Simulation summary

Within LAK on r2SCAN geometries, an O atom (bonded to 2 In, 1 Ga and 1 Zn at 1.92 to 2.29 Å) in low-density amorphous structure of InGaZnO4 at 4.75 grams per cubic centimetre (pristine, quenched model 1) (remark: such values missed their lab check; a learned potential made the glass) is found to have a quadrupole coupling C_Q of ¹⁷O of -2.34 MHz.